[HSE06+BSE] LaBiO3 in P-3m1 (remark: doubtful): binding energy of the lowest direct exciton = 0.389 eV, refractive index at 589 nm with excitons = 2.537
[r²SCAN] RbScSSe in No. 160, lattice parameters set to KScSSe values: bulk modulus = 62 GPa
[GGA-PBEsol] Co3Ag2Cu2 in No. 107: calculated band gap = 0.00 eV
[LAK] Ag2Te2Se in C2/m: density of states within about 0.2 eV of the Fermi level = 0.507 states/eV per atom
[r²SCAN] Mo2RuCo5 in Amm2: refractive index at 193 nm = 0.936, extinction coefficient at 193 nm = 2.483
[MS-PBEl] vacancy-ordered double perovskite Cs2TeI6: calculated smallest direct gap = 2.059 eV
[GGA-PBEsol] hexagonal diamond Si: lowest optical phonon at the zone centre (negative if imaginary) = 94.05 cm⁻¹
[r²SCAN] Ti6C3N2 in No. 12, biaxially strained by -2% in the (010) plane: density of states within about 0.4 eV of the Fermi level = 0.338 states/eV per atom, energy relative to the unstrained cell = 14.54 meV/atom, mean in-plane stress, positive in tension = -10.88 GPa
[HSE06+D3] ordered InSe1.25S0.75 in No. 8, Cm atomic arrangement with 44% mixed pairs: calculated smallest direct gap = 1.021 eV
[SevenNet-0+D3(BJ) (machine-learned potential)] AgHg2GaS2Se2 in No. 8: bulk modulus = 46 GPa
[GGA-PBEsol] Cr4BC in I422: volume = 8.9 Å³/atom
[vdW-DF-C09] Pb2Zn2Se3Te in C2: calculated band gap = 0.80 eV
[GGA-PBEsol] Ra2Sr2SiGe in No. 115: formation energy = -0.30 eV/atom
[r²SCAN+D3(BJ)] GeS2 in P63/mmc: density = 4.071 g/cm³, mean distance to the nearest neighbour = 2.467 Å, lattice constant a = 3.380 Å, shortest distance from Ge to another atom = 2.467 Å [measured: GeS2 (orthorhombic, Fdd2): density 2.94 g/cm³ (single crystal)]
[SevenNet-0 (machine-learned potential)] Ag2InGaS4 in No. 164: bulk modulus = 59 GPa
[DFT-LDA] Mn2IrRh2PtAl2 in I-4 (remark: doubtful: it includes the strain energy of another functional's geometry): formation energy = -0.51 eV/atom
[r²SCAN] PtCu5Al4 in No. 156: density = 7.625 g/cm³, mean distance to the nearest neighbour = 2.568 Å, lattice constant a = 2.719 Å, lattice constant c = 21.12 Å, mean distance from the Pt site to its 12 nearest neighbours = 2.696 Å
[MACE-MPA-0 (machine-learned potential)] USn in No. 166, +2.4% strain applied along the [0001] axis: lowest optical phonon at the zone centre (negative if imaginary) = 69.06 cm⁻¹
[DFT-LDA] ZrSnSe4, two-dimensional (2D) nanosheet, in-plane εxx = εyy = -0.5%: calculated band gap = 0.00 eV
[GGA-PBEsol] LaCuAuGe2 in No. 119 (remark: without LO-TO splitting): highest zone-center phonon = 246 cm-1
[HSE12s] Hf7TiC2N2 in No. 25: calculated band gap = 0.00 eV
[PET-OMAD-S (machine-learned potential)] Sc3Hf2N4 in No. 166: volume = 12.6 Å³/atom
[MS-PBEl] RuCo2Ni2Si10 in R3m, -3.6% biaxial strain in the (0001) plane: density of states within about 0.4 eV of the Fermi level = 0.243 states/eV per atom
[r²SCAN] rock-salt InP in Fm-3m, +1.6% uniaxial strain along [110]: density of states within about 0.2 eV of the Fermi level = 0.510 states/eV per atom, mean Fermi velocity = 6.894 10⁵ m/s, energy relative to the unstrained cell = 1.979 meV/atom, uniaxial stress, positive in tension = 1.834 GPa